DFT results

Crystal, Symmetry, System, Method, Theoretical band gap [eV]
HfW2VO8 (hafnium tungsten vanadium oxide), C222, constrained to the HfTi2VO8 lattice, PBEsol, 0.00